Simulation summary

| formula | space group | functional | volume [Å³/atom] |
|---|---|---|---|
| TaNbGe4 | F222 | PET-MAD-S 1.6 (machine-learned potential) | 16.1 |